Simulation summary

We ran r²SCAN on an O atom (bonded to 3 Ga; 3.94 Å from the defect) at an O vacancy holding two H (charge +2; as one H on metal and a hydroxyl; the missing O was bonded to 3 Ga; nearest metals Ga at 1.8 Å, Ga at 1.9 Å, Ga at 2.3 Å, Ga at 3.0 Å and Ga at 3.7 Å) in amorphous form of Ga$_{2}$O$_{3}$ (remark: not checked against measurements; a learned potential made the glass; without the cell's charged background, about 0.2 eV higher per unit of positive charge; with the core hole its sign may differ) and found that its O 1s BE shift (initial state only) vs. mean O BE of the defect-free film is 0.43 eV and its initial-state O 1s core-level binding energy shift relative to the same atom in the defect-free structure is 0.05 eV.

When an O atom (bonded to 3 In and 1 Ga; 3.55 Å from the defect) at an O vacancy (charge 0; the missing O was bonded to 3 In and 1 Ga; nearest metals Ga at 1.6 Å, In at 2.0 Å, In at 2.3 Å, In at 2.7 Å and Ga at 3.4 Å) in a-InGaO (In:Ga = 3:1) is calculated with r²SCAN (remark: not checked against measurements; a learned potential made the glass; it may ionize in a larger cell; with the core hole its sign may differ), the O 1s BE shift (initial state only) vs. mean O BE of the defect-free film is 0.19 eV and the initial-state O 1s core-level binding energy shift relative to the same atom in the defect-free structure is 0.05 eV.

When an O atom (bonded to 1 In, 1 Ga and 1 Zn; 2.79 Å from the defect) at interstitial H (charge -1; as H on metal; nearest metals Ga at 1.6 Å, In at 2.6 Å, Ga at 2.7 Å, Zn at 2.7 Å and Ga at 2.8 Å) in a-In–Ga–Zn–O with cation ratio In:Ga:Zn = 2:1:1 is calculated with r²SCAN (remark: not checked against measurements; a learned potential made the glass; usually not the lowest form at this charge; without the cell's charged background, about 0.2 eV higher per unit of positive charge; with the core hole its sign may differ), the O 1s BE shift (initial state only) vs. mean O BE of the defect-free film is -0.31 eV and the initial-state O 1s core-level binding energy shift relative to the same atom in the defect-free structure is -0.22 eV.

We ran r²SCAN on an O atom (bonded to 4 In; 3.35 Å from the defect) at an O vacancy (charge 0; the missing O was bonded to 3 In; nearest metals In at 1.8 Å, In at 1.9 Å, In at 2.2 Å, Zn at 3.4 Å and Zn at 3.5 Å) in a-InZnO (In:Zn = 5:1) (remark: not checked against measurements; a learned potential made the glass; it may ionize in a larger cell; includes a lasting rearrangement of the glass; with the core hole its sign may differ) and found that its O 1s BE shift (initial state only) vs. mean O BE of the defect-free film is 0.11 eV and its initial-state O 1s core-level binding energy shift relative to the same atom in the defect-free structure is -0.14 eV.